First-principles data

With r2SCAN+rVV10, we obtain for the Hf3AlN(010)/Ca4As2O(001) interface a minimum distance across the interface d_min of 2.77 Å and a dipole-induced potential shift at the interface of 2.05 eV.
With r2SCAN+rVV10, we obtain for the InGaP2(100) [zincblende (110)]/Ga2AsP(112) [zincblende (110)] interface, coincidence cell 4 (remark: not checked against measurements) a valence-band offset (InGaP2 minus Ga2AsP) of -0.13 eV and a conduction-band offset (InGaP2 minus Ga2AsP) of -0.13 eV.
With r2SCAN+rVV10, we obtain for P6/mmm CoSn(0001) on Fm-3m ZrO2(111) a minimum distance across the interface d_min of 1.93 Å and a dipole-induced potential shift at the interface of 0.26 eV.
Calculations on the Al5C3N(0001)/AlInAs2(112) [zincblende (110)] interface with r2SCAN+rVV10 yield an ideal work of separation (W_sep) of 0.45 J/m2, a minimum distance across the interface d_min of 2.19 Å and a dipole-induced potential shift at the interface of -0.81 eV.
Calculations on Mo0.25W0.75S2 on ZrSSe with r2SCAN+rVV10 with HSE06 band edges yield a conduction-band offset (Mo0.25W0.75S2 minus ZrSSe) of 1.006 eV.
With r2SCAN+rVV10, we obtain for the ZrRu(110)/SrSi6N8(100) interface a minimum distance across the interface d_min of 2.10 Å and a dipole-induced potential shift at the interface of -0.20 eV.
Calculations on the YbSi2(11-21)/SrSn(010) interface with r2SCAN+rVV10 yield an ideal work of separation (W_sep) of 1.13 J/m2, a minimum distance across the interface d_min of 3.04 Å and a work function of YbSi2 minus that of SrSn of 2.82 eV.
With r2SCAN+rVV10, we obtain for the Mo2GaC(0001)/Cu2O(111) interface (remark: this method failed a lab check: work of separation) an ideal work of separation (W_sep) of 3.11 J/m2.
With r²SCAN, we obtain for In on AlGaN2(10-10) an interfacial energy σ of 1.46 J/m2.
With a dielectric-dependent hybrid + spin-orbit coupling, we obtain for the PbZrO3/PbSnO3 interface on PbSnO3(001) (remark: this method failed a lab check: barrier for electrons) a conduction-band offset (PbSnO3 minus PbZrO3) of -0.764 eV.
Calculations on the In(101)/MgO(110) interface with r2SCAN+rVV10 (remark: this method failed a lab check: a work of adhesion's change between two substrates) yield a separation work of 1.17 J/m2, an effective work of adhesion min(W_sep, 2γ_metal) of 1.03 J/m2 and an equilibrium wetting angle θ_eq of 0 deg.
Calculations on Ir impurity at the Ni site of the NiSi(001)/Si(001) heterointerface (sheet concentration of 0.56×10¹⁴ atoms/cm²) with r²SCAN (remark: an idealized interface; this method failed its lab check) yield a Schottky barrier height change for electrons relative to the clean interface of 0.00 eV.
With r2SCAN+rVV10 with HSE06 band edges, we obtain for monolayer SnSe2 contacted by 1T-TaS2 (remark: this method failed a lab check: a barrier's change between two contacts, against spectra) a Schottky barrier Φ_n of 0.289 eV and a Schottky barrier Φ_p of 1.146 eV.
With r2SCAN+rVV10, we obtain for Re(0001) on CaCO3(10−14) (calcite structure) (remark: this method failed a lab check: a work of adhesion's change between two substrates) a separation work of 0.90 J/m2, an effective work of adhesion min(W_sep, 2γ_metal) of 0.90 J/m2 and an equilibrium wetting angle θ_eq of 136 deg.
With r2SCAN+rVV10 with HSE06 band edges, we obtain for monolayer SnS contacted by TaSe2 (remark: this method failed a lab check: a barrier's change between two contacts, against spectra) a Schottky barrier Φ_n of 1.879 eV and a Schottky barrier Φ_p of 0.259 eV.
With r2SCAN+rVV10, we obtain for I-42d ZnSnSb2(110) on F-43m ZnTe(110) an ideal work of adhesion of 1.01 J/m2, a closest atomic contact across the interface of 2.57 Å and a dipole-induced energy shift at the interface of -0.01 eV.
Calculations on a TiRu(110)/K3OI(110) Schottky contact with r2SCAN+rVV10 with HSE06 band edges (remark: this method failed a lab check: a barrier's change between two metals on one substrate) yield a Schottky barrier Φ_n of 1.82 eV and a Schottky barrier Φ_p of 0.54 eV.
With r2SCAN+rVV10, we obtain for Pm-3n Nb3Sn(110) on R-3m RbDyO2(10-14) (remark: this method failed a lab check: work of separation) an ideal work of separation (W_sep) of 1.51 J/m2.
With r2SCAN+rVV10, we obtain for the RuO2(100)/orthorhombic CaSnO3(100) interface a minimum distance across the interface d_min of 1.96 Å and a dipole-induced potential shift at the interface of 0.76 eV.
Calculations on the PrNbO4(110)/Ag2O(100) interface with r2SCAN+rVV10 yield a minimum distance across the interface d_min of 2.19 Å and a dipole-induced potential shift at the interface of -1.00 eV.
Calculations on a-Al2O3 covered by crystalline NiRu, interfacial oxygen 2 nm⁻² with r²SCAN (remark: a learned potential made the glass; this method failed its lab check) yield an effective work function (EWF) of 5.104 eV.
Calculations on a monoclinic MoTe2(001)/Cu2SiS3(010) Schottky contact with r2SCAN+rVV10 with HSE06 band edges (remark: this method failed a lab check: a barrier's change between two metals on one substrate) yield a Schottky barrier Φ_n of 1.24 eV and a Schottky barrier Φ_p of 1.27 eV.
Calculations on the Sc2C(0001)/TaSb2(20-1) interface with r2SCAN+rVV10 yield an ideal work of separation (W_sep) of 2.74 J/m2, a minimum distance across the interface d_min of 2.75 Å and a work function of Sc2C minus that of TaSb2 of -0.69 eV.
Calculations on the CdSnAs2(110)/InP(110) interface with HSE (remark: not checked against measurements) yield a valence-band offset (CdSnAs2 minus InP) of 0.49 eV and a conduction-band offset (CdSnAs2 minus InP) of -0.71 eV.
Calculations on interfacial La_Ni in NiGe(101)/Ge(111) (sheet concentration of 1.79×10¹⁴ atoms/cm²) with r²SCAN (remark: another sort of site lies lower; a lone dopant may differ; an idealized interface; this method failed its lab check) yield an n-type Schottky barrier Φ_Bn of 0.28 eV and a hole barrier height of 0.08 eV.
With r2SCAN+rVV10, we obtain for the HfTe5(010)/Sr2PdO3(001) interface a minimum distance across the interface d_min of 3.20 Å and a dipole-induced potential shift at the interface of 1.62 eV.
With r2SCAN with hybrid band edges, we obtain for a film of a-SiO2 on Ga2AsSb (remark: a learned potential made the glass; this method failed its lab check) a conduction band offset (SiO2 relative to Ga2AsSb) of 3.805 eV and a valence band offset (hole barrier) of 5.62 eV.
With r2SCAN+rVV10, we obtain for the Pd(111)/quartz-structured SiO2(0001) interface (remark: this method failed a lab check: a work of adhesion's change between two substrates) a separation work of 0.41 J/m2, an effective work of adhesion min(W_sep, 2γ_metal) of 0.41 J/m2 and an equilibrium wetting angle θ_eq of 141 deg.
Calculations on the AlAs1−xPx (x = 0.9375)/GaP interface on GaP(001) with HSE06 + spin-orbit coupling yield a conduction-band offset (GaP minus AlAs0.0625P0.9375) of 0.614 eV, a valence-band offset (AlAs0.0625P0.9375 minus GaP) of -0.531 eV, a calculated band gap of AlAs0.0625P0.9375 of 2.135 eV and a calculated band gap of GaP of 2.218 eV.
Calculations on the Pd(111)/V2O5(001) interface with r2SCAN+rVV10 yield a minimum distance across the interface d_min of 2.10 Å and a dipole-induced potential shift at the interface of -1.91 eV.
With r2SCAN with HSE06 band edges, we obtain for a-SiO2 covered by Sn3Ir (remark: a learned potential made the glass; doubtful) a Schottky barrier Φ_p of 4.963 eV.
Calculations on the NaYS2(0001)/PtF4(110) interface with r2SCAN+rVV10 with HSE06 band edges yield a valence-band offset (NaYS2 minus PtF4) of 0.75 eV and a conduction-band offset (NaYS2 minus PtF4) of 0.63 eV.